First-principles data

RPBE//rev-vdW-DF2 predicts that the decomposition of N2O* into N2* and O* over Ru(0001) with MeCp preadsorbed at 1.9 × 10¹⁴ cm⁻² (cell cross-section 1.59 nm^2) has a barrier height from the adsorbed reactant to the transition state of 0.13 eV, a reverse activation barrier from the separately adsorbed products of 3.04 eV and an E_TS − E(gas-phase reactant) of -0.09 eV.